Computed values

Calculations on a Ta atom (bonded to 5 Cl, and to O of the surface) of intact adsorbed TaCl5 on bare amorphous InGaZnO4 substrate (coverage 0.86 per nm²) with HSE06 ΔSCF on r2SCAN+rVV10 geometries (remark: not checked against measurements; one small patch, and a learned potential made the glass; partly dissociated, with a bond stretched by over 18%; a bond of the surface opens; less sure, as electrons probably drifted into a level that the hole pulls down; less sure for a transition metal in a compound) yield a Ta 4f7/2 BE shift from Ta with 5 bonded Cl neighbors in TaCl5 vapor of -0.99 eV.
With optB88-vdW//r2SCAN+rVV10, we obtain for the reaction Mo(CO)6 → Mo(CO)5* + CO on dried a-SiO2 with strained, exposed Si sites and 1.4 free OH/nm² (1.45 nm² cell) (remark: r2SCAN+rVV10 missed its lab check on barriers; one patch of a glass that a learned potential made; the slab has a lower form) a reaction barrier from the adsorbed state of 1.24 eV and an E_TS relative to the separated reactants of 0.41 eV.
With RPBE ΔSCF on r2SCAN+rVV10 geometries, we obtain for a surface O atom (bonded to 3 Mo, and to Ga of the adsorbate; 0.1 Å above the adsorbate-free surface's top heavy atom) beside intact adsorbed GaMe3 on (110) surface of molybdenum with a 2×1 superstructure of oxygen in threefold hollows at half-monolayer coverage (coverage 0.89 per nm²) (remark: its lab check passed, but had no case like this; at best metastable, as a reacted form is lower) a BE(O 1s) relative to the Fermi edge with single-line experimental calibration of 530.61 eV.
Calculations on a slab model of the monoclinic HfO2 (010) surface (P21/c, free-standing, 6 cation layers) (with 1 × (O replaced by NH) on each face per 26 Å² cell) with r2SCAN on r2SCAN+rVV10 geometries (remark: not checked against measurements; sensitive to the arrangement of H) yield an absolute value of the vacuum-level discontinuity across the film of 0.00 eV.
With r2SCAN+rVV10, we obtain for a gain peak (mostly the Si-H stretch of SiH2 bonded to C and Si) in the infrared difference spectrum (after less before, reacting groups only, field normal to the surface, 20 cm-1 line width) of the step SiH3CH3(g) → SiH2CH3* + H* (at the two atoms of one dimer (bare Si and bare Si)) on bare Si(001) slab with the (2×1) reconstruction (2.4 nm² cell) (remark: the product may have lower forms) a harm. freq. of 2193 cm^-1.
Calculations on Ru(CH2CHCHCH2)(CO)3(g) + 3/4 CH3CH(CH3)OH(g) = Ru(s) + 3/4 CH3C(CH2)OH(g) + 1/4 CH2CHCHCH2(g) + 3 CH2CO(g) with optB88-vdW//rev-vdW-DF2 (remark: this method missed its lab check, putting depositions too far uphill) yield a ΔE_elec of reaction of 3.49 eV, a Δ_rG at 200 °C, p_i = 1 bar for every gas of 1.46 eV, a Δ_rG at 300 °C, p_i = 1 bar for every gas of 1.09 eV and a Δ_rG at 400 °C, p_i = 1 bar for every gas of 0.73 eV.